HSE06 on r2SCAN geometries predicts that an O atom (bonded to 1 In, 1 Ga and 2 Zn at 1.80 to 2.15 Å) in In-Ga-Zn oxide (amorphous, 5:1:6 metal atomic ratio) (defect-free, quenched sample 2) (remark: such values missed their lab check; a learned potential made the glass) has a ¹⁷O QCC (C_Q) of 2.67 MHz.
r2SCAN+rVV10//rev-vdW-DF2 gives CHNH(a) → CNH(a) + H(a) on CoSi2(110)-Co/Si (remark: not checked against measurements) an energy of reaction with all species adsorbed separately of 0.77 eV.
r2SCAN-D4//ωB97X-D3(BJ) gives the gas-phase abstraction Ir(EtCp)(cod) + CH3 → Ir(cyclo[CH2CH2CHCHCH2CHCHCH])(EtCp) + CH4 (cod: 1,5-cyclooctadiene) (remark: the same calculation in ωB97M-V missed its lab check on transition metals' reaction enthalpies) a Δ_rH(298 K) of -60.1 kJ/mol.
transition-state theory on rev-vdW-DF2//r2SCAN+rVV10 (no better than guessing on published processes) predicts that the initial uptake of tetrakis(dimethylamido)hafnium after the inhibitor hexamethyldisilazane (100 Pa; a layer with a one-molecule gap in each cell wherever it stays) on bare W(110) versus amorphous HfO2 with 6.7 OH per nm² (precursor at 10 Pa) (remark: this method missed its lab check on sticking probabilities; first steps on ideal surfaces, not a film's selectivity; one patch of a glass that a learned potential made; this approach missed its lab check on selectivity) has a log10 of the ratio of the uptake rate on W(110) to that on HfO2 at 150 °C of -0.4, a log10 of the ratio of the uptake rate on W(110) to that on HfO2 at 250 °C of -2.2 and a log10 of the ratio of the uptake rate on W(110) to that on HfO2 at 350 °C of -3.4.